{"compound": "tetragonal BaSrCu4O4", "space_group": "I-4m2", "method": "DFT-PBEsol", "calculated band-gap energy [eV]": 1.60}